Simulation summary

gas-phase oxidative addition Ir(C2H4)Cp + CH4 → IrH(C2H4)(CH3)Cp by ωB97M-V//ωB97X-D3(BJ) (remark: this method missed its lab check on transition metals' reaction enthalpies) => H(products) − H(reactants) at 298 K -98.1 kJ mol⁻¹, reaction Gibbs free energy (T = 100 °C, p = 1 bar) -42.8 kJ mol⁻¹, reaction Gibbs free energy (T = 200 °C, p = 1 bar) -28.0 kJ mol⁻¹, reaction Gibbs free energy (T = 300 °C, p = 1 bar) -13.5 kJ mol⁻¹, reaction Gibbs free energy (T = 400 °C, p = 1 bar) 0.9 kJ mol⁻¹
gaseous SnH2(OH2), name: aquadihydridotin by binary-encounter-Bethe (BEB) theory on G0W0 levels//ωB97X-D3(BJ) (remark: not checked against measurements) => total electron-impact ionization cross section Q_ion(10 eV) 0.658 Å², total electron-impact ionization cross section Q_ion(12 eV) 1.63 Å², total electron-impact ionization cross section Q_ion(15 eV) 2.99 Å², total electron-impact ionization cross section Q_ion(20 eV) 4.88 Å², total electron-impact ionization cross section Q_ion(30 eV) 7.08 Å², total electron-impact ionization cross section Q_ion(50 eV) 8.28 Å²
OH on Se's site in free-standing monolayer SnSe (puckered) by HSE06 (remark: one charge is never the lowest in HSE06 (negative U); such values missed their lab check) => (0/+1) thermodynamic transition level above the valence band edge 1.19 eV, (0/+1) thermodynamic transition level below the conduction band edge 0.41 eV, (+1/0) transition level referenced to vacuum -3.58 eV, (−1/0) thermodynamic transition level above the valence band edge 0.94 eV, (−1/0) thermodynamic transition level below the conduction band edge 0.66 eV, (0/-1) transition level referenced to vacuum -3.83 eV
cubic RuAl (ruthenium monoaluminide) [Pm-3m, no. 221], pair of carbon and hydrogen interstitials, CsCl type structure, 108-site supercell, 3.10 Å apart, sharing 1 host neighbour, C beside 2 Al and 4 Ru, H beside 2 Ru and 2 Al by RPBE on rescaled r2SCAN geometries (remark: not checked against measurements) => binding energy of the complex (positive if association is favoured) -0.015 eV
an O vacancy with added S near the interface of amorphous HfO2 on amorphous InGaZnO4, 0.0 Å into the amorphous HfO2 from interface 1 by HSE06 (remark: one site in one model) => net spin moment, q = +3 1 Bohr magnetons, nearest-neighbor distance of the S atom, to O, charge state +3 1.569 angstrom, atomic charge of S in the intrinsic atomic orbital basis, charge state +3 0.49 e, largest atomic Hirshfeld spin population, on S, charge state +3 0.61 Bohr magnetons
WCl6(ads) → WCl5(ads) + Cl(ads) on Si-terminated tetragonal WSi2(112), CH3-precovered at 4.8 nm⁻², 1.24 nm² cell by r2SCAN+rVV10//rev-vdW-DF2 (remark: the same calculation in rev-vdW-DF2 missed its lab check on clean surfaces' barriers; the barrier may be too high, as the path starts above the reactants' lowest state; the layer rearranges into a higher form than its reference, and a lower one may exist; it binds differently on the clean surface) => TS energy shift, covered minus clean surface, gas-referenced 2.41 eV
amorphous InZnO_x (In/Zn = 1/5), O atom (bonded to 4 Zn; 3.78 Å from the defect) at an O vacancy holding one H (charge -1; as H on metal; the missing O was bonded to 1 In and 3 Zn; nearest metals Zn at 1.8 Å, Zn at 2.0 Å, Zn at 2.2 Å, In at 2.7 Å and Zn at 3.0 Å) by r²SCAN (remark: such values missed their lab check; a learned potential made the glass; it may ionize in a larger cell; metals trap two of the electrons, and in HSE06 such forms are almost never as stable as charge +1; includes a lasting rearrangement of the glass) => ¹⁷O QCC (C_Q) 3.19 MHz, quadrupolar asymmetry parameter ηQ 0.53
amorphous Zr2Al2O7, one Ar atom, at one cell's lowest site, centred 1.25 Å from the nearest atom of the undisturbed glass, closest contact Ar to Al 2.37 Å by r2SCAN+rVV10 (remark: not checked against measurements; a learned potential made the glass; bonds of the glass change) => gas insertion energy E_ins (w.r.t. the free gas, negative for binding) 2.84 eV, zero-point energy (ZPE) contribution to the energy of solution 0.04 eV
zinc blende GaN co-doped with 4.17% Zn and 4.17% Sn on the cation sites, stress-free, one quasi-random Ga44Zn2Sn2N48 cell by r²SCAN (remark: not checked against measurements) => unit-cell parameter a 4.522 angstrom
a Ga dangling bond (backed by three As) with added Cl near the interface of HfO2 on GaAs(110), 0.9 Å into the GaAs from interface 2, the lower (110) face of GaAs against HfO2 by HSE06 (remark: one site in one model; the site was built around H, so may be tight; a lower structure may be missing; the passivant also bonds to other atoms; not checked against measurements) => energy required to remove the Cl atom to a free neutral atom at fixed defect charge 0 3.60 eV, chlorine binding energy referenced to the free atom (Fermi energy at the GaAs valence-band maximum, positive if favourable) 2.48 eV, energy cost of removing the bound Cl as a free atom with EF at mid-gap of GaAs 3.10 eV, E_bind(Cl) (isolated-atom reference, exothermic positive, EF = E_CBM of GaAs) 3.48 eV
H interstitial in amorphous In-Sn-O (In:Sn = 5:1), charge -1, with H bonded to In at 1.79 Å, In at 2.33 Å, In at 2.36 Å, and 2.46 Å from the nearest O by r²SCAN (remark: a learned potential made the glass; this method's wavenumbers just missed their lab check) => ω_max of H (harmonic) 1582 cm^-1, Bader charge on H -0.44 e
reaction Rh(EtCp)(chd)* → Rh(cyclo[CH2CHCHCHCHCH])(EtCp)* + H* on Rh(211) precovered with 1.1 (EtCp) per nm², 1.78 nm² cell, chd: 1,3-cyclohexadiene by RPBE//rev-vdW-DF2 => ETS − E(gas-phase reactant) 0.69 eV, TS energy shift, covered minus clean surface, gas-referenced 0.51 eV
pristine InP (110) facet, N atom (in N2, which has no bond to the surface; bonded to N; one of 2 alike) of reacted N2O (split into N2 (with no bond to the surface) and O (on P)), coverage 0.68 per nm² by r2SCAN ΔSCF on r2SCAN+rVV10 geometries (remark: not checked against measurements; other products may be lower; less sure, as electrons probably drifted into a level that the hole pulls down; a charge-transfer final state, so the main line may lie higher) => chemical shift ΔEb of the nitrogen 1s binding energy relative to nitrogen bonded to nitrogen in N2O vapour -2.40 eV, N 1s binding-energy shift due to final-state effects (relative to N bonded to N in N2O gas) -3.10 eV
NH2/NH-terminated β-Si3N4(0001) (6.0 NH2 nm⁻², 6.0 NH nm⁻²), band of the C-H stretch of CH3 bonded to N (one mode per cell) at the reacting site after the step N-Hf(NH2)(NEtMe)2* + NH3 → N-Hf(NH2)2(NEtMe)* + HNEtMe (earlier: Hf(NEtMe)4 binds at N-H and loses NEtMe as HNEtMe, then NH3 replaces the grafted group's NEtMe with NH2, releasing HNEtMe), 1.5 nm² cell by PBEsol (remark: the product may have lower forms) => bond length averaged over the stretching bonds 1.113 angstrom
In2O3 (amorphous), O atom (bonded to 3 In; 3.03 Å from the defect) at interstitial H (charge -1; as H on metal; nearest metals In at 1.9 Å, In at 2.0 Å, In at 2.8 Å, In at 3.0 Å and In at 3.3 Å) by r²SCAN (remark: such values missed their lab check; a learned potential made the glass; usually not the lowest form at this charge) => ¹⁷O QCC (C_Q) 5.36 MHz, quadrupolar asymmetry parameter ηQ 0.28
monolayer MoS2 capped with amorphous HfO2, S atom (bonded to 3 Mo at 2.39 to 2.40 Å; 2.9 Å from the defect's centre; 1.5 Å into the monolayer MoS2 from the interface) at an O vacancy (charge +2; 1.1 Å into the amorphous HfO2 from the interface) in a stack by HSE06 on HSE06+D3(BJ) geometries (remark: one small model of the interface; the defect has rebonded away from its first site) => q_IAO(S) in the ground state -0.20 e
perovskite SrTiO3:Ca,Zr (4 Ca_Sr + 4 Zr_Ti per 8 f.u.), one quasi-random cell, stress-free, space group P1, pseudocubic axes a ≤ b ≤ c by PBEsol (remark: the same calculation in r2SCAN+rVV10 missed its lab check; the perovskite cell's tilts and polarity may come from its cation order; the cell is polar, so this may be a frozen ferroelectric's response; omits the quantum motion that keeps real SrTiO3 non-polar) => soft-mode frequency along the a axis 86 cm^-1, soft-mode frequency ωs in the b direction 101 cm^-1, frequency of the soft mode polarized along c 101 cm^-1, fraction of the a-axis ionic permittivity due to the soft mode 0.17, soft-mode fraction of the ionic dielectric constant along b 0.15, proportion of the ionic dielectric response along c arising from the soft phonon 0.15
the reaction SiCl3F* → SiCl3* + F* on Si/Ti-terminated C54-TiSi2(131) (axes a < b < c) by RPBE//rev-vdW-DF2 (remark: the path may rise further; only an estimate, as no saddle converged; further bonds break past the saddle; the reactant is unbound in this method, so this means little) => activation energy (Ea) relative to the adsorbed reactant state 0.05 eV
zinc-blende GaAs [F-43m], O on As's site next to interstitial H, charge +1, spin 1/2, about Cs symmetry, nucleus: As with 4 Ga at 2.43 to 2.45 Å, 2.43 Å from the atom with the most spin, mean of 2 alike by HSE06 (remark: this charge is never the stable one) => CQ(⁷⁵As) 10.4 MHz, electric field gradient asymmetry parameter 0.50, integrated spin magnetization in the atom's Voronoi volume 0.052 electrons, site-projected net spin of s character (PAW sphere) 0.002 electrons, integrated p spin density inside the atomic PAW sphere 0.021 electrons, d-orbital spin population in the atom's PAW sphere 0.002 electrons
cubic RhAl (rhodium aluminide) [Pm-3m, no. 221], vacancy-mediated gallium diffusion, on Rh's site, paired with a vacancy of Rh by PBEsol on r2SCAN geometries (remark: the same calculation in r2SCAN missed its lab check; an upper bound) => Ea for diffusion at constant cv 3.24 eV
gaseous MgCp2(OH2), name: aquabis(cyclopentadienyl)magnesium by binary-encounter-Bethe (BEB) theory on G0W0 levels//ωB97X-D3(BJ) (remark: not checked against measurements) => total electron-impact ionization cross section Q_ion(8 eV) 0.106 Å², total electron-impact ionization cross section Q_ion(10 eV) 1.70 Å², total electron-impact ionization cross section Q_ion(12 eV) 3.42 Å², total electron-impact ionization cross section Q_ion(15 eV) 6.98 Å², total electron-impact ionization cross section Q_ion(20 eV) 13.3 Å², total electron-impact ionization cross section Q_ion(30 eV) 22.4 Å²
gaseous Ga(SMe)3, name: tris(methanethiolato)gallium by CCSD(T)//ωB97X-D3(BJ) (remark: not checked against measurements) => vertical ionization potential 8.99 eV, IE_ad 8.71 eV, EA_adiab 0.82 eV, vertical detachment energy of the anion 2.07 eV
H-covered Ge(001)-2×1, neutral In atom on Ge's site, 1.28 nm² cell by HSE06-D3(BJ)//r2SCAN+rVV10 (remark: r2SCAN+rVV10 missed its lab check) => energy of the atom in the sixth layer relative to the ninth layer 0.00 eV, surface segregation energy from atomic layer 9 to atomic layer 1 (top layer = 1), with the site's H displaced to the gas as ½ H2, negative if favourable -0.33 eV
clean TiN(100) slab, etch step CH3Cl(g) → CH3 (on 1 Ti) + Cl (on 1 Ti) (CH3Cl breaking its C-Cl bond), 1.16 nm² cell by r2SCAN+rVV10 (remark: its electronic state is in doubt) => Bader atomic charge of the reacting titanium atom in the transition-state structure 1.90 e, Bader atomic charge of the reacting nitrogen atom in the transition-state structure -1.75 e, Bader atomic charge of the reacting carbon atom in the transition-state structure -0.02 e, Bader atomic charge of the reacting chlorine atom in the transition-state structure -0.50 e